Simulation summary

Pt₂GeSi [Pmc2₁], (001)-plane biaxial strain: -1%
functional: revTPSS
calculated band gap Eg: 0.00 eV

ZrPtS₄ [C2/m], (100)-plane biaxial strain: -0.75%
functional: HSE06@PBE
calculated band gap Eg: 1.04 eV